Task: estimate the PW91 result for ordered Sn0.5Si0.5O2 (No. 5) (remark: doubtful: it includes the strain energy of another functional's geometry).
Answer: energy of formation -2.0 eV/atom

Q: What does r2SCAN give for HfZr3O4S2Te2 (P1) (remark: doubtful: it includes the strain energy of another functional's geometry)?
A: The energy of formation is -2.5 eV/atom.